{"compound": "Ta", "space_group": "Im-3m", "system": "Al on Ta's site at the 1/2⟨111⟩ screw dislocation, Burgers vector 1/2⟨111⟩, line along ⟨111⟩, one defect per 8.5 Å of line", "method": "GGA-PBEsol", "nearest-neighbor distance of Al at the dislocation core [Å]": 2.76, "Löwdin charge on Al at the dislocation core [e]": -0.57, "separation between the most favourable binding site and the centre of the dislocation core [Å]": 3.0, "ΔV/V (Voronoi) of its most favorable site in the clean core [%]": 0.6}
{"compound": "InP", "space_group": "F-43m", "system": "Al substituting for In at the P core of a 90° Shockley partial, Burgers vector 1/6⟨112⟩, line along ⟨110⟩, glide plane (111), core structure: glide set, with the double-period reconstruction, one defect per 16.7 Å of line", "method": "r²SCAN", "d_NN(Al), bulk, q = 0 [Å]": 2.40, "Löwdin atomic charge on Al in the bulk (q = 0) [e]": 0.41, "defect-induced volume change upon relaxation in the bulk, charge 0 [Å³]": -12.1}
{"compound": "Al interstitial in a-GeSe", "system": "in the +2 charge state, mean over the most stable site of each cell", "method": "r²SCAN", "remark": "this method missed its lab check; a learned potential made the glass; charge or spin leaves the guest in some cells", "d_NN of Al [Å]": 2.34}